{"compound": "BaZn2As2", "system": "(101) film, ca. 8 Å thick, in the ordered crystal's own setting, outermost As sites occupied by Bi", "method": "r2SCAN+D4", "work function [eV]": 3.6}